DFT results

1. Tl2TeOF4 (Cmcm): r2SCAN+rVV10 ΔE_hull 12 meV per atom, energy of cohesion 3.60 eV per atom, density 7.16 g/cm^3, ΔE_f with SOC -1.841 eV per atom
2. Te2O5 (P21): r²SCAN 5s orbital population per Te atom (occupied states) 1.1, mean energy of the filled tellurium 5s states measured from the valence band edge -8.78 eV, 5p orbital population per Te atom (occupied states) 1.5, mean energy of the filled tellurium 5p states measured from the valence band edge -5.05 eV, 2p orbital population per O atom (occupied states) 5.0, mean energy of the filled oxygen 2p states measured from the valence band edge -2.69 eV
3. RbSrMnI5 (C2/c): r2SCAN+U+rVV10 nearest-neighbour Mn–I distance 2.71 Å, nearest-neighbour Sr–I distance 3.14 Å, nearest-neighbour Rb–I distance 3.56 Å
4. barium iridium platinum nitride (Ba2IrPtN) (P4/mmm): r2SCAN+rVV10 average Bader charge of Ba 1.32 e, average Bader charge of Ir -0.10 e, average Bader charge of Pt -1.27 e, average Bader charge of N -1.27 e